First-principles data

Formula  Case  Functional  Remark  Arrhenius activation energy of the reaction from the adsorbed state at 250 °C [eV]  Decadic logarithm of the rate coefficient in s⁻¹ for reaction out of the adsorbed state at 250 °C  Base-10 logarithm of the reverse rate coefficient in s⁻¹ at 250 °C  Base-10 logarithm of the reactive sticking coefficient, 250 °C
amorphous SiO2 with 4.1 OH per nm²  reaction O-H* + HBpin → O-B(pin)* + H2 (HBpin = pinacolborane), 1.45 nm² cell, gas at 10 Pa  transition-state theory on rev-vdW-DF2//r²SCAN+rVV10  this method missed its lab check on sticking probabilities; one patch of a glass that a learned potential made; the slab has a lower form  1.15  0.1  -2.2  -8.7